Calculated properties

## cubic La$_{3}$Ga$_{5}$O$_{12}$ (lanthanum gallium garnet) (Ia$\bar{3}$d)
r2SCAN meta-GGA results
mass density: 6.26 g/cc
decomposition energy (negative if stable): -1 meV/atom
cohesive energy: 5.75 eV atom⁻¹

## BeSiP2 (I-42d)
r2SCAN meta-GGA results
mass density: 2.46 g/cc
decomposition energy (negative if stable): -153 meV/atom
cohesive energy: 4.27 eV atom⁻¹

## cubic La$_{2}$Rh$_{6}$B (Fm$\bar{3}$m)
r2SCAN meta-GGA results
mass density: 10.33 g/cc
decomposition energy (negative if stable): 34 meV/atom
cohesive energy: 5.81 eV atom⁻¹
DOS(E$_{F}$): 0.81 per eV per atom

## cubic CdTi$_{8}$Sn$_{7}$F$_{48}$ (Fm$\bar{3}$m)
PBE0 results
mass density: 3.03 g/cc
decomposition energy (negative if stable): 19 meV/atom

## triclinic Ag$_{4}$Zn$_{3}$Al$_{2}$ (P$\bar{1}$)
r²SCAN+rVV10 results
mass density: 8.13 g/cc
decomposition energy (negative if stable): 12 meV/atom
cohesive energy: 2.84 eV atom⁻¹
DOS(E$_{F}$): 0.21 per eV per atom

## K2Ag2SnTe4 (Fmm2)
r²SCAN+rVV10 results
mass density: 5.39 g/cc
decomposition energy (negative if stable): 1 meV/atom
cohesive energy: 3.00 eV atom⁻¹
experiment: K2Ag2SnTe4 (tetragonal): density 5.417 g/cm³ (single crystal, calculated from X-ray cell)

## trigonal Ti$_{3}$NbIn$_{2}$N$_{2}$ (P3m1)
r2SCAN meta-GGA results
mass density: 7.04 g/cc
decomposition energy (negative if stable): 36 meV/atom
cohesive energy: 5.45 eV atom⁻¹
DOS(E$_{F}$): 0.54 per eV per atom

## V36C23S (Pmm2), no spin
r2SCAN meta-GGA results
mass density: 6.04 g/cc
cohesive energy: 6.37 eV atom⁻¹
DOS(E$_{F}$): 0.453 per eV per atom

## hexagonal LuI$_{3}$ (lutetium iodide) (P6$_{3}$/mmc)
r²SCAN+rVV10 results
mass density: 4.92 g/cc
decomposition energy (negative if stable): 135 meV/atom
cohesive energy: 3.64 eV atom⁻¹
experiment: LuI3 (BiI3 type, R-3): density 5.6 g/cm³ (single crystal)

## orthorhombic MnNi$_{4}$ (Cmmm)
revTPSS results
mass density: 8.95 g/cc
DOS(E$_{F}$): 0.76 per eV per atom

## Ca2AlGe2 (Ibam)
r2SCAN meta-GGA results
mass density: 3.35 g/cc
decomposition energy (negative if stable): 115 meV/atom
cohesive energy: 3.64 eV atom⁻¹
DOS(E$_{F}$): 0.69 per eV per atom

## Hg3Cd8OsSe12 (P1)
r²SCAN+rVV10 results
mass density: 6.52 g/cc
decomposition energy (negative if stable): 155 meV/atom
cohesive energy: 2.66 eV atom⁻¹